{"compound": "Zr₅Sb₃S", "space_group": "P6₃/mcm", "method": "r²SCAN", "formation energy [eV per atom]": -1.06}
{"compound": "GdTl₃I₆", "space_group": "P2₁/c", "method": "r²SCAN", "formation energy [eV per atom]": -1.10}